r²SCAN with HSE06 band edges gives a nickel atom occupying a magnesium lattice site in MgCdO2 [R3m, no. 160] (remark: further charges may be stable) an emission width at 300 K (hole capture at charge 0) of 0.52 eV.

r²SCAN+rVV10 with HSE06 band edges predicts that a lithium atom occupying a cadmium lattice site in MgCdTe2 [I-42d, no. 122] (remark: further charges may be stable) has an emission width at 300 K (electron capture at charge 0) of 0.40 eV.

r²SCAN with HSE06 band edges gives a ruthenium atom occupying an aluminum lattice site in α-alumina (remark: further charges may be stable) an emission width at 300 K (hole capture at charge -1) of 0.77 eV.

r²SCAN with HSE06 band edges predicts that an oxygen self-interstitial in Y2OS2 [P21/c, no. 14] has an emission width at 300 K (electron capture at charge +2) of 0.79 eV.